DFT results

Crystal, Case, Functional, Remark, Result
(100) face of bare copper, "ordered monolayer of the carboxylic acid C5H10O2 (R-COOH → RCOO* + ½ H2, R = butyl), coverage 3.94 molecules nm⁻², 1 per surface cell", optB88-vdW on rev-vdW-DF2 geometries, this kind of calculation missed its lab check; such changes were mostly too negative; noisy by about 0.05 eV, overlayer-induced change in work function ΔW -0.86 eV
clean α-Al2O3(0001) surface, "ordered monolayer of the thiol C2H6S (R-SH → RS* + H*, R = ethyl, H* on a surface anion), coverage 2.56 molecules nm⁻², 1 per surface cell", rev-vdW-DF2, this kind of calculation missed its lab check; such changes were mostly too negative, coating-induced work function change Δφ from the vacuum level shift under flat-band conditions 1.26 eV
clean anatase TiO2(101) surface, "ordered monolayer of the amine C10H6F17N (R-NH2 → RNH2*, R = 1H,1H,2H,2H-perfluorodecyl), coverage 2.07 molecules nm⁻², 2 per surface cell", rev-vdW-DF2, this kind of calculation missed its lab check; such changes were mostly too negative, coating-induced work function change Δφ from the vacuum level shift under flat-band conditions -1.22 eV
bare W(110), "ordered monolayer of the phosphonic acid C11H25O3P (R-PO(OH)2 → RPO3H* + ½ H2, R = undecyl), 4.72 molecules per nm², 1 per cell", r2SCAN+rVV10 on rev-vdW-DF2 geometries, this kind of calculation missed its lab check; such changes were mostly too negative, overlayer-induced change in work function ΔW -3.19 eV
pristine m-HfO2(-111), "ordered monolayer of the thiol C11H24S (R-SH → RS* + H*, R = undecyl, H* on a surface anion), coverage 4.58 molecules nm⁻², 2 per surface cell", BEEF-vdW on rev-vdW-DF2 geometries, "this kind of calculation missed its lab check; such changes were mostly too negative; protons moved, so the layer isn't quite the equation's product", coating-induced work function change Δφ from the vacuum level shift under flat-band conditions -0.75 eV
uncoated TiN(100) substrate, "ordered monolayer of the phosphonic acid C8H19O3P (R-PO(OH)2 → RPO3* + H2, R = octyl), coverage 4.48 molecules nm⁻², 2 per surface cell", rev-vdW-DF2, this kind of calculation missed its lab check; such changes were mostly too negative, overlayer-induced change in work function ΔW 1.80 eV
(110) face of bare molybdenum, "ordered monolayer of the alkyne C20H38 (R-C≡CH → RCC* + ½ H2, R = octadecyl), coverage 3.58 molecules nm⁻², 1 per surface cell", rev-vdW-DF2, this kind of calculation missed its lab check; such changes were mostly too negative, overlayer-induced change in work function ΔW -0.88 eV